First-principles data

gas-phase reaction Si(CH3)3(N(C(CH3)(NCH(CH3)2))(CH(CH3)2)) → Si(CH3)3(N(C(CH3)(NCHCH3))(CH(CH3)2)) + CH3 by r2SCAN-D4//PBE0-D3(BJ) (remark: not checked against measurements) -> ΔrH(298 K) 268.9 kJ/mol
the gas-phase reaction GeH4 + H2O → GeH3(OH) + H2 by r2SCAN-D4//PBE0-D3(BJ) (remark: not checked against measurements) -> ΔH_rxn at 298 K -5.0 kJ/mol